Computed values

[r2SCAN] monoclinic Lu2HgF8 in #12: calculated direct band gap = 3.36 eV
[DD-r²SCANH with spin-orbit coupling] monoclinic CsWOF5 in #8: DD-r2SCANH minimum direct gap minus fundamental gap = 0.04 eV